First-principles data

Within WC, LuInScAlO6 [R3] is found to have a hole mass (harmonic mean over directions) of 1.931 m_e.
Within PBE, orthorhombic HfGeO$_{4}$ [Cmmm] is found to have a hole mass (harmonic mean over directions) of 1.668 m_e.
rhombohedral KLiTaNbO$_{6}$ [R3] was studied in mBJ (remark: doubtful), where its hole mass (harmonic mean over directions) equals 2.501 m_e.
Within PW91, rhombohedral CdZnSi$_{2}$O$_{6}$ [R3] (remark: doubtful) is found to have a hole mass (harmonic mean over directions) of 2.088 m_e.
Within LDA, hexagonal BP [P-6m2] (biaxially strained by +2% in the (0001) plane, cell otherwise fixed) (remark: doubtful) is found to have a hole mass (harmonic mean over directions) of 0.306 m_e.
Within PBEsol, rhombohedral MgZn$_{4}$O$_{5}$ [R3m] (under biaxial strain of +3% in the (0001) plane) is found to have a hole mass (harmonic mean over directions) of 0.627 m_e, an energy relative to the unstrained cell of 16.39 meV/atom and a mean in-plane stress, positive in tension of 7.396 GPa.
Within PBE, rhombohedral GaAlO$_{3}$ [R3c] (under biaxial strain of +1% in the (0001) plane) is found to have a hole mass (harmonic mean over directions) of 1.644 m_e.
tetragonal HfO$_{2}$ was studied in rev-vdW-DF2 (remark: doubtful), where its hole mass (harmonic mean over directions) equals 1.190 m_e.
Within PBEsol, monoclinic SnSi$_{5}$Ge$_{6}$ [C2] (uniaxial strain ε = +2% along [010]) is found to have a hole mass (harmonic mean over directions) of 0.112 m_e, an energy relative to the unstrained cell of 2.739 meV/atom and a uniaxial stress, positive in tension of 2.013 GPa.
Hf3Si3N8 [R3] was studied in vdW-DF-cx, where its hole mass (harmonic mean over directions) equals 1.477 m_e.
Within LDA, monoclinic ScInN$_{2}$ [C2/m] (under biaxial strain of +1% in the (001) plane) is found to have a hole mass (harmonic mean over directions) of 0.561 m_e, an energy relative to the unstrained cell of 2.753 meV/atom and a mean in-plane stress, positive in tension of 3.693 GPa.
SnSi4C5 [R3m] (-1.5% uniaxial strain along [11-20]) was studied in GFN1-xTB (tight binding), where its hole mass (harmonic mean over directions) equals 1.138 m_e, its energy relative to the unstrained cell equals 2.914 meV/atom and its uniaxial stress, positive in tension equals -5.360 GPa.
Within RPBE, SnGe3O8 [C2/m] is found to have a hole mass (harmonic mean over directions) of 1.360 m_e.
rhombohedral CdPtCl$_{6}$ [R-3m] was studied in PBE+D3(BJ), where its hole mass (harmonic mean over directions) equals 2.527 m_e.
Within rev-vdW-DF2, InI [Cmcm] (+1.6% uniaxial strain along [010]) (remark: doubtful) is found to have a hole mass (harmonic mean over directions) of 0.282 m_e.
Within AM05, orthorhombic SnPbO$_{3}$ [Amm2] (under biaxial strain of -3.6% in the (001) plane) is found to have a hole mass (harmonic mean over directions) of 0.787 m_e, an energy relative to the unstrained cell of 31.20 meV/atom and a mean in-plane stress, positive in tension of -10.29 GPa.